DFT results

C₆H₁₆N₆O₁₀Zn in No. 15 / r2SCAN+rVV10 / average volume per atom 8.8 Å3/atom
Ca1 Cu1 Ni1 Zn1 in No. 160 / r²SCAN / average volume per atom 18.2 Å3/atom
Au1 Cu1 N2 Ti4 in No. 187 / r²SCAN / average volume per atom 12.9 Å3/atom
Br6 Ca1 Pb1 Sr1 in No. 102 / r2SCAN+rVV10 / average volume per atom 36.4 Å3/atom
Fe1 O6 Te1 Tl1 in No. 163 / r2SCAN+U / average volume per atom 12.2 Å3/atom
TlMnBrCl2 in P4/mmm / r2SCAN+U+rVV10 / average volume per atom 26.3 Å3/atom
Dy5 In4 Pd2 in No. 55 / r²SCAN / average volume per atom 24.1 Å3/atom
Ag1 Ca2 Ga6 in No. 12 / r²SCAN / average volume per atom 19.9 Å3/atom
Br3 Cl3 Cs1 Nb1 in No. 160 / r2SCAN+rVV10 / average volume per atom 34.9 Å3/atom
Br4 Cd1 Cs1 Tl1 in No. 11 / r2SCAN+rVV10 / average volume per atom 35.6 Å3/atom
Au3 La2 in No. 166 / r²SCAN / average volume per atom 26.8 Å3/atom
Ce1 K3 Sc3 Se8 in No. 166 / r2SCAN+rVV10 / average volume per atom 27.9 Å3/atom